DFT results

Pt₄PdSb (P1̄, No. 2) | r²SCAN | Fermi-level DOS projected onto Pd 4d orbitals (per eV per Pd atom): 0.68 | Fermi-level DOS projected onto Pt 5d orbitals (per eV per Pt atom): 0.70 | Fermi-level DOS projected onto Sb 5s orbitals (per eV per Sb atom): 0.16 | Fermi-level DOS projected onto Sb 5p orbitals (per eV per Sb atom): 0.26